Calculated properties

Task: estimate the rev-vdW-DF2 result for the band of the symmetric Ru-C stretch of C bonded to O and Ru (mixed with the symmetric Ru-C stretch of C bonded to three C and Ru; skeletal bend at C bonded to three C and Ru; one mode per cell) at the reacting site after the step Ru(dmbd)(CO)3 → Ru(dmbd)(CO)2* + CO (dmbd = 2,3-dimethylbutadiene) on α-Al₂O₃(0001) (hydroxylated, bridging OH: 15.3 nm⁻²) (1.4 nm² cell) (remark: such values missed their lab check in r2SCAN+rVV10; the product may have lower forms).
Answer: harmonic wavenumber 479 cm-1

Q: What does r2SCAN give for the aluminum–nitrogen complex (Al_Ge–N_O) in quartz-type germanium dioxide (charge +1, C1 symmetry, local vibrational mode: the 2nd highest of 5 found about its light atoms, in a phonon gap) (remark: its lab check passed, but had no case like this)?
A: The harmonic wavenumber is 701 cm-1 and the harmonic wavenumber (¹⁵N in place of ¹⁴N at the defect's N) is 683 cm-1.